crystal & system & functional & remark & result \\
\hline
amorphous InGaZnO$_4$ with a low mass density of 5.53 g cm⁻³ & O atom (bonded to 2 In and 1 Zn at 1.93 to 2.11 Å), defect-free quenched configuration #3 & LAK on r2SCAN geometries & such values missed their lab check; a learned potential made the glass & ¹⁷O quadrupolar coupling constant C_Q 4.85 MHz \\
α-cristobalite SiO$_2$(101) slab bearing 4.9 single silanols (≡Si-OH) per square nanometer of surface & band of the rock of CH3 bonded to N (the 2nd highest in wavenumber of 3 such; one mode per cell) at the reacting site after the step O-H* + Mo(NtBu)2(NMe2)2 → O-Mo(NtBu)2(NMe2)* + HNMe2, cell covering 1.6 square nanometres & DFT-PBEsol & not checked against measurements; the product may have lower forms & out-of-plane IR intensity per cell 0.0 km/mol \\